## RhSnSb(331) surface (space group #216)
r2SCAN meta-GGA results
γ_surf: 0.63 J m-2

## RhPdAuIn2(113) surface (space group #38)
r2SCAN+rVV10 results
γ_surf: 1.32 J m-2

## Ba5Hf12N18(0001) surface (space group #162)
DFT-LDA results
γ_surf: 0.78 J m-2

## InGaI4(121) surface (space group #52)
r2SCAN+rVV10 results
γ_surf: 0.17 J m-2